DFT results

## (010)-oriented CuHg2InSe4 surface [No. 8], 10.5 Å thick film
r2SCAN meta-GGA results
calculated band gap E_g: 0.60 eV

## (010)-oriented MoNb11 surface [No. 65], 13.8 Å thick film
HSE06 hybrid DFT results
calculated band gap E_g: 0.00 eV

## (100)-oriented Rh3Sn4 surface [No. 12], 18.8 Å thick film
SCAN+rVV10 results
calculated band gap E_g: 0.00 eV

## F6ReZn [No. 148]
HISS results
calculated band gap E_g: 5.08 eV

## Ge2O7Sb2 [No. 12]
HSE06 hybrid DFT results
calculated band gap E_g: 2.78 eV

## (100)-oriented Ir2LaZr2 surface [No. 139], 9.0 Å thick film
r2SCAN meta-GGA results
calculated band gap E_g: 0.00 eV

## (10-10)-oriented In5Sr surface [No. 191], 9.0 Å thick film
HISS results
calculated band gap E_g: 0.00 eV

## BaZnSn [Cmcm]
vdW-DF3-opt1 results
calculated band gap E_g: 0.00 eV

## Mg2Ir3Zn6 [C2/m], (001) surface, 9.5 Å film
r2SCAN+SOC results
calculated band gap E_g: 0.00 eV

## Ta3C2N [Ama2]
OFR2 results
calculated band gap E_g: 0.00 eV

## (100)-oriented Co2GePSr surface [No. 107], 3.8 Å thick film
HSE06 hybrid DFT results
calculated band gap E_g: 0.00 eV

## Zn2Ga3AlIn2 [C2/m]
vdW-DF2 results
calculated band gap E_g: 0.00 eV

## (11-20)-oriented CdMgTe4Zn2 surface [No. 156], 4.4 Å thick film
vdW-DF2 results
calculated band gap E_g: 2.28 eV

## (100)-oriented C5Ta2Zr3 surface [No. 12], 4.7 Å thick film
DFT (PBEsol) results
calculated band gap E_g: 0.00 eV

## (101)-oriented SiU3 surface [No. 140], 4.8 Å thick film
HSE03 results
calculated band gap E_g: 0.00 eV
experimental value: bulk SiU3 (I4/mcm): band gap 0 eV (metallic, no gap)

## CuF6LiNa [No. 149]
r2SCAN meta-GGA results
calculated band gap E_g: 0.00 eV